r²SCAN predicts that Fe₃Pd₄(111) in C2/m has an E_vac − EF of 4.29 eV.